Simulation summary

Task: estimate the r²SCANh result for tetragonal Fr₂I₅MoO in I4mm, no. 107 (remark: not the ground state).
Answer: largest spin moment on one atom 0.474 μB

Task: estimate the SCAN result for cubic platinum bismuth sulfide PtBiS in P2₁3, no. 198.
Answer: density of states within about 0.4 eV of the Fermi level 0.428 states/eV per atom

Q: What does MS2 give for cubic hafnium ruthenium boride HfRu₃B in Pm-3m, no. 221?
A: The formation energy is -0.5 eV per atom.

Q: What does DFT-HSE06 give for trigonal yttrium hafnium nitride YHf₂N₃ in P-3m1, no. 164?
A: The formation energy is -1.8 eV per atom.

Q: What does DFT-HSE06 give for trigonal Ba-La-Pt-Bi compound BaLaPt₂Bi₂ in P-3m1, no. 164?
A: The volume is 29 Å³ per atom.

Q: What does HISS give for monoclinic Pd-In-Ga-Al compound Pd₄InGaAl₄ in C2/m, no. 12 ([001] axis strained uniaxially by -2%)?
A: The volume is 16 Å³ per atom.

Task: estimate the MACE-MPA-0 (machine-learned potential) result for BeCdSe2 in P-4m2.
Answer: volume 23 Å³ per atom

Task: estimate the DFT-HSE06 result for monoclinic Be₂BiGe₂P₃ in C2, no. 5.
Answer: mean distance from the Bi site to its 4 nearest neighbours 2.547 Å